ωB97M-V//ωB97X-D3(BJ) run on gas-phase dissociation GaMe(OtBu) → GaMe + OtBu (remark: not checked against measurements) finished: bond dissociation energy at 0 K = 2.31 eV
HISS run on a-Al2O3/a-InGaZn4O7 interface with a nearby oxygen vacancy, 6.4 Å into the amorphous InGaZn4O7 from interface 1, at a site bonded to 1 Ga + 1 In + 2 Zn, Fermi level at the VBM of amorphous InGaZn4O7, against O2 molecules (remark: one site in one model; not converged with the cell's size; a lower structure may be missing; not checked against measurements) finished: formation energy (charge +2) = -1.88 eV
DFT-PBEsol run on hexagonal SrNi3Ge2 (P63/mmc) (remark: not checked against measurements) finished: ballistic conductance per area (across the (0001) plane) = 0.171 ×10¹⁵ S/m², ballistic conductance per area (across the (10-10) plane) = 0.738 ×10¹⁵ S/m², ballistic conductance per area (across the (11-20) plane) = 0.717 ×10¹⁵ S/m², ballistic conductance per area (across the (10-11) plane) = 0.718 ×10¹⁵ S/m², ballistic conductance per area (mean over all planes) = 0.588 ×10¹⁵ S/m²
RPBE on r2SCAN+rVV10 geometries run on one W adatom on free-standing monolayer 1H-MoS2 with a 21.8° pentagon/heptagon tilt grain boundary (Mo-Mo bonded) (remark: the same calculation in r2SCAN+rVV10 missed its lab check) finished: binding energy (at its deepest site, against the free atom, positive if bound) = 5.53 eV, energy relative to the free atom (at the transition state for passing through) = -5.02 eV, energy relative to an adatom on the pristine sheet (at its deepest site) = -4.23 eV, energy relative to an adatom on the pristine sheet (at the transition state for passing through) = -3.71 eV
r2SCAN+rVV10 run on free-standing (101) slab of polar orthorhombic (Pca21) Hf0.5Zr0.5O2 with 8 cation layers, polar axis c, Hf and Zr in alternate planes, with 3 × (O replaced by 2 F) on each face per 37 Å² cell (remark: not checked against measurements) finished: energy of the crystal that it was cut from relative to the bulk monoclinic (P21/c) phase = 38.7 meV per cation, vacuum level at the polarization's positive face minus that at its negative face = -0.96 eV, change in ionisation energy from the bare film (from the bulk band edge, mean of both faces) = 2.72 eV
PBEsol on HSE06 geometries run on alpha-Al2O3 (R-3c), indium-on-aluminum substitution, charge +1, spin 1/2, about C1 symmetry, nucleus: O with 3 Al at 1.88 to 1.97 Å and 1 In at 2.16 Å, 2.71 Å from the atom with the most spin finished: isotropic ¹⁷O hyperfine coupling a = -0.33 MHz, axial ¹⁷O hyperfine coupling b (A∥ = a + 2b) = -4.05 MHz, quadrupole coupling eQVzz/h of ¹⁷O = 2.51 MHz, net spin on the atom (in its Voronoi cell) = 0.023 electrons
r2SCAN+rVV10 run on lone Re atom on a substrate-free pristine 1H-MoSe2 single layer, at the transition state for passing through finished: distance from the sheet's mid-plane = 2.28 Å, Bader charge of Re = 0.40 e, Hirshfeld moment of Re = 1.88 μB, net spin moment = 3 μB, shortest Re-Se distance = 2.32 Å, shortest Re-Mo distance = 2.45 Å
ωB97M(2)//PBE0-D3(BJ) run on gas-phase reaction InMe2(NHiPr) → InMe2 + NHiPr (remark: not checked against measurements) finished: bond dissociation enthalpy at 298 K = 302.4 kJ/mol
B2GP-PLYP-D3(BJ)//ωB97X-D3(BJ) run on gaseous HfBr(NMe2), name: bromo(dimethylamido)hafnium (remark: not checked against measurements; the spin-orbit correction may lower a closed shell slightly too much) finished: vertical ionization energy = 6.72 eV, adiabatic ionization energy = 6.44 eV, vertical electron affinity = 0.47 eV, adiabatic electron affinity = 0.65 eV
DFT-HSE06 run on V_O near the a-SiO2/a-InGaZnO4 interface, model 2, 5.7 Å into the amorphous SiO2 from interface 1, at a site bonded to 2 Si (remark: one site in one model) finished: net spin moment (charge state +1) = 1 μB, shortest distance across the vacancy, Si-Si (charge state +1) = 2.83 Å, largest Hirshfeld spin of one atom, on Si (charge state +1) = 0.31 μB
B2GP-PLYP-D3(BJ)//ωB97X-D3(BJ) run on gas-phase dissociation TiCl2(NMe2) → TiCl2 + NMe2 (remark: not checked against measurements) finished: bond dissociation energy at 0 K = 3.54 eV
RPBE//r2SCAN+rVV10 run on Ge(100)-(2×1), with one H on each dimer atom, etch step (*Ge)2(*GeH)GeH + HF(g) → (*Ge)2(*GeH)GeF + H2(g) (HF replacing H), 1.28 nm² cell (remark: not checked against measurements) finished: adsorption energy before reaction (negative if bound) = 0.02 eV, reaction energy (from the separated reactants to the separated products) = -0.33 eV, reaction energy (from the separated reactants to the adsorbed products, before desorption) = -0.30 eV, desorption energy of the gaseous product = -0.02 eV
optB88-vdW//rev-vdW-DF2 run on adlayer of acac on Ni-terminated δ-Ni2Si(100) (axes b < a < c), 1.57 nm² cell, acac: acetylacetonate (remark: not checked against measurements; lies above a mixture of thinner and denser layers in rev-vdW-DF2) finished: mean formation energy per adsorbate (2.5 per nm², against CH4(g), H2O(g) and H2(g)) = 4.06 eV
harmonic transition-state theory on rev-vdW-DF2 run on *NH2 + *O → *NH + *OH on Ru(10-15) (remark: this method missed its lab check on barriers) finished: log10 of the forward rate constant in s⁻¹ (200 °C, per site at unit coverages) = -1.9, log10 of the forward rate constant in s⁻¹ (300 °C, per site at unit coverages) = 0.6, log10 of the forward rate constant in s⁻¹ (400 °C, per site at unit coverages) = 2.4, log10 of the backward rate constant in s⁻¹ (300 °C, per site at unit coverages) = 3.2
transition-state theory on r2SCAN+rVV10 with RPBE's prefactor run on single Ru adatom at a square-microfacet (A-type) step on the Ni(111) surface (remark: this method missed its lab check on barriers; the prefactor is assumed, and may be tenfold off) finished: rate per path of descending the step by exchange (25 °C) = 1.9e+09 s⁻¹, rate per path of descending the step by exchange (100 °C) = 7.7e+09 s⁻¹, rate per path of descending the step by exchange (250 °C) = 3.8e+10 s⁻¹, rate per path of descending the step by exchange (400 °C) = 9.4e+10 s⁻¹
LC-ωPBE-D3(BJ)/SMD//B3LYP-D4 with no outer waters run on aqueous speciation reaction [Ge(H3SiO4)(OH)3] + H4SiO4 = [Ge(H3SiO4)2(OH)2] + H2O, ligand, in any protonation state: silicate (remark: not checked against measurements, and ωB97M-V/SMD's mean absolute error on binding constants is 8.1 log units) finished: log10 of the equilibrium constant at 25 °C = 0.1
scalar-relativistic Hartree-Fock run on isolated neutral Hf–Ta atom pair, lowest electronic state found, relative to the separate atoms (remark: not checked against measurements) finished: interaction energy (0.4 Å apart) = 9976.3 eV, interaction energy (0.45 Å apart) = 6945.4 eV, interaction energy (0.5 Å apart) = 4897.0 eV, interaction energy (0.6 Å apart) = 2496.2 eV, interaction energy (0.7 Å apart) = 1330.9 eV, interaction energy (0.8 Å apart) = 750.7 eV
DFT-r2SCAN run on Cu (Fm-3m), Cu divacancy (remark: this method missed its lab check on diffusion in compounds, but not in pure metals) finished: formation energy = 2.27 eV
PBEsol on HSE06 geometries run on InGaZnO4 (P2/m), interstitial F next to interstitial F, Ga and Zn ordered in rows, charge -1, spin 1/2, about Cs symmetry, nucleus: In with 6 O at 2.15 to 2.24 Å, 4.58 Å from the atom with the most spin, mean of 2 alike (remark: this charge is never the stable one; the isotropic part lacks core polarization) finished: isotropic ¹¹⁵In hyperfine coupling a = -13.3 MHz, axial ¹¹⁵In hyperfine coupling b (A∥ = a + 2b) = 2.38 MHz
ωB97M-V//ωB97X-D3(BJ) run on gas-phase dissociation Ru(dmpd)2⁺ → Ru(dmpd)⁺ + dmpd, dmpd: 2,4-dimethylpentadienyl (remark: not checked against measurements) finished: dissociation energy at 0 K = 3.89 eV
ωB97M-V/SMD//B3LYP-D4 run on Si-Si oxidation in the SiH2F-SiH3 silicon cluster model by H2O2(aq), 3 further explicit waters, etchant at 1 mol/L, multistep oxidation (remark: this method missed its lab check; the change with temperature is unreliable) finished: Gibbs energy barrier at 80 °C (largest rise from the reactants or any minimum reached first) = 102.6 kJ/mol
PBEsol ΔSCF on r2SCAN+rVV10 geometries run on (0001)-oriented wurtzite-phase ZnO, surface-hydroxylated to 5.6 bridging OH groups/nm², Cl atom (in Cl3Hf; bonded to Hf, and to Zn of the surface; one of 2 alike) of the adsorbed product of the step O-H* + HfCl4 → O-HfCl3* + HCl, coverage 0.92 per nm² (remark: not checked against measurements; the slab has an unscreened polarization field; the product may have lower forms) finished: core-level Cl 2p3/2 binding-energy shift (relative to Cl bonded to Hf in gaseous HfCl4) = -4.15 eV
r2SCAN+rVV10 run on polar orthorhombic (Pca21) Hf0.5Zr0.5O2 with Ce on 6.25% of the cation sites, (001) film at +1% biaxial strain, one quasi-random Hf15Zr15Ce2O64 cell, single domain, axis 1 the long one and 3 along the polarization as counted from fluorite (remark: not checked against measurements) finished: piezoelectric constant d33,f of a clamped film (along its normal) = -5.29 pm/V
r2SCAN+rVV10 run on AbA-BaB-AcA-stacked MoSe2/WSe2/WSe2 heterotrilayer (bottom layer first), sites lettered from the bottom, anions in capitals, strained to a common lattice (remark: not checked against measurements) finished: share of the conduction band minimum on layer 2 from the bottom = 0.00 %, share of the conduction band minimum on layer 3 from the bottom = 0.00 %